Simulation summary

| crystal | symmetry | theory | result | experiment |
|---|---|---|---|---|
| SrHfN2 | P4/nmm | DFT (r2SCAN) | formation energy from the elements -1.63 eV per atom | - |
| Pb2Y4N3 | P-3m1 | DFT (r2SCAN) | Wulff-shape surface energy Σγ_hkl A_hkl/ΣA_hkl 0.49 J/m²; percentage of total facet area from the dominant form in the equilibrium morphology 62 %; Wulff shape flatness 3.61; elongation of the equilibrium crystal shape 1; Wadell sphericity of the Wulff polyhedron 0.67; ΔEf (5 nm particle) -1.250 eV per atom | - |
| Ca2MgMn2(CN2)5 | C2/m | r²SCANh | calculated minimum direct band gap 3.99 eV; mass density 2.77 g/cc; E_hull (compound itself excluded from the hull) 18 meV atom⁻¹ | - |
| Mg2Cu | I4/mcm | DFT (r2SCAN) | formation energy from the elements -0.09 eV per atom | Mg2Cu (Fddd): formation enthalpy = -0.0995 eV/atom (298 K) |
| Mg3BiN(310) surface | Pm-3m | DFT (r2SCAN) | surface energy γ 0.97 J/m² | - |
| CsRbGdLuO4(110) surface | P2/m | r²SCAN+rVV10 | surface energy γ 0.82 J/m² | - |
| LiMg11Zn4Te16(101) surface | I-42m | DFT (r2SCAN) | surface energy γ 0.36 J/m² | - |
| Sr4SmAsS4 | I4/m | r²SCAN+rVV10 | mean atomic volume 27.1 Å^3/atom | - |